tetragonal SrCa₄Mg (P4/mmm) was studied in GAM, where its cell volume per atom equals 40.0 Å^3/atom.

Within PET-OMat-S (machine-learned potential), trigonal Cu₂ThSb₂ (P3̄m1) is found to have a cell volume per atom of 23.8 Å^3/atom.